Within LAK, Cr₄IrRh₃ in I4/mmm is found to have a DOS near EF (about ±0.4 eV) of 0.914 states/eV per atom.

Within DFT-r2SCAN, Al₂B₂PAs₃ in Cm is found to have a CBM effective mass of 0.28 m0.

Within LMBJ, Al₂CO in P4̄m2 is found to have a calculated Eg (direct) of 2.438 eV.

Within DFT-PBEsol, GaAl₂N₂As in I4̄m2 is found to have an average volume per atom of 14 Å3/atom.

HgGa₄Sb₄Te in R3m (-2% uniaxial strain along [11-20]) was studied in DFT-r2SCAN, where its lattice parameter along the a axis equals 4.377 Å, its unit-cell edge length c equals 54.42 Å, its density equals 6.118 g/cm3, its average nearest-neighbour interatomic distance equals 2.655 Å, its distance from gallium to the closest atom in its first coordination shell equals 2.631 Å and its largest Ga–ligand distance in the first coordination shell equals 2.671 Å.

Within BEEF-vdW, YCo₂Ge₂ in I4/mmm (+3% biaxial strain in the (001) plane) is found to have a DOS near EF (about ±0.2 eV) of 0.968 states/eV per atom, a strain energy of 15.73 meV atom⁻¹ and an average in-plane stress (tensile positive) of 5.054 GPa.

HfRh2Co in P4/mmm was studied in DFT (LDA) (remark: doubtful: it relaxed to a cell whose proportions differ from the given one's by over 8%), where its average volume per atom equals 14 Å3/atom.

Within PET-OMat-S (machine-learned potential), RbNaLi2S2 in P4mm is found to have a second-order elastic constant C44 of 7.32 GPa, a Hill-averaged Poisson ratio of 0.269, a speed of sound (longitudinal, polycrystalline) of 4.192 km s⁻¹, a polycrystalline transverse sound velocity of 2.359 km s⁻¹ and a Debye characteristic temperature from elastic data of 277.4 K.

Ba₂CaWO₆ in C2/m was studied in DFT-r2SCAN, where its lowest zone-centre optic mode frequency (negative when imaginary) equals 23.85 1/cm, its mean electronic dielectric constant ε∞ equals 4.176 and its static refractive index n(0) averaged over directions equals 2.043.

Pb3SnS4 in C2/m (-1.5% biaxial strain in the (001) plane) was studied in SevenNet-l3i5 (machine-learned potential), where its strain energy equals 3.357 meV atom⁻¹ and its average in-plane stress (tensile positive) equals -1.356 GPa.

CsRb₂TeF in P4/mmm was studied in DFT-r2SCAN, where its formation energy equals -1.9 eV atom⁻¹.

BaIrPdO6 in P312 (-1.6% biaxial strain in the (0001) plane) was studied in DFT-HSE06, where its max. atomic spin moment ms equals 1.325 μB, its strain energy equals 5.362 meV atom⁻¹ and its average in-plane stress (tensile positive) equals -3.597 GPa.

MoNiAl2 in P4mm was studied in PET-OMat-S (machine-learned potential), where its lowest zone-centre optic mode frequency (negative when imaginary) equals 115.7 1/cm.

Within rVV10, InTe in R3m (remark: without LO-TO splitting) is found to have a maximum zone-center phonon frequency (no LO-TO splitting) of 190 1/cm.

Within DFT-r2SCAN, CaCd3 in Pm-3m is found to have a formation energy of -0.2 eV atom⁻¹. When CaCd3 (phase not stated) is measured, the formation enthalpy is -30 kcal/mol (298 K).

Within DFT (LDA), ReCr₅ in P2/m (remark: doubtful: the run may have ended in a false, metastable or unconverged electronic or spin state) is found to have a DOS near EF (about ±0.4 eV) of 1.117 states/eV per atom and a max. atomic spin moment ms of 0.001 μB.

Within WC, BaSrAuAg in F4̄3m is found to have a lowest zone-centre optic mode frequency (negative when imaginary) of 58.84 1/cm.

Within DFT-PBEsol, rutile HfO₂ in P4₂/mnm (+2% biaxial strain in the (001) plane) is found to have a strain energy of 11.03 meV atom⁻¹ and an average in-plane stress (tensile positive) of 7.270 GPa.

Within DFT-PBEsol, MgCd₃Hg₂S₆ in P3m1 (+0.8% uniaxial strain along [11-20]) is found to have a lowest zone-centre optic mode frequency (negative when imaginary) of 21.60 1/cm.

Mg₂ZnS₃ in Cc (on the lattice of Mg2ZnSe3) was studied in ωB97X, where its calculated Eg (direct) equals 7.862 eV.

Within DFT-PBEsol, RhPTe in P2₁3 (remark: doubtful) is found to have a mean electronic dielectric constant ε∞ of 22.78 and a static refractive index n(0) averaged over directions of 4.773.

CrB-type YSi in Cmcm (-0.8% uniaxial strain along [100]) was studied in DFT-PBEsol, where its average volume per atom equals 21 Å3/atom.

AlNbO₄ in I4̄m2 (started as I-4m2) was studied in MACE-MPA-0 (machine-learned potential) (remark: without LO-TO splitting), where its maximum zone-center phonon frequency (no LO-TO splitting) equals 655 1/cm.

Within optB88-vdW, GaSb₃Se₄Te₂ in R3m (+1.6% biaxial strain in the (0001) plane) is found to have an average volume per atom of 29 Å3/atom.

CaMgTl₂BrCl₅ in P1 was studied in MACE-MPA-0 (machine-learned potential) (remark: doubtful: the cells may differ in a second way, such as a distortion that only some of them made, so their differences needn't come from the stated change), where its average volume per atom equals 28 Å3/atom.

InPS in P2₁/m was studied in PET-OMat-S (machine-learned potential), where its lowest zone-centre optic mode frequency (negative when imaginary) equals 33.93 1/cm.

Within DFT-r2SCAN, SrAgZn₂In in Imm2 is found to have a formation energy of -0.3 eV atom⁻¹.

Cs2Ag2ThS4 in C2/m was studied in r2SCAN+D4, where its CBM effective mass equals 0.68 m0.

Within DFT-HSE06, Al6P2AsSb3 in P3m1 is found to have a calculated Eg (direct) of 0.883 eV and a hole conductivity effective mass (directional harmonic mean) of 0.329 m0.

Within DFT-r2SCAN, Ba₃NiO₄ in R3̄c (-2.4% uniaxial strain along [11-20]) is found to have a lowest zone-centre optic mode frequency (negative when imaginary) of -317.0 1/cm.

Within DFT-r2SCAN, Mo2RhCu in P4/mmm is found to have a density of 10.55 g/cm3, an average nearest-neighbour interatomic distance of 2.661 Å, a lattice parameter along the a axis of 3.763 Å, a unit-cell edge length c of 3.981 Å and a mean distance between the copper site and the 12 closest atoms of 2.713 Å.

Cu₃VS₃Te in R3m was studied in PET-OMAD-S (machine-learned potential), where its compression modulus equals 46 GPa.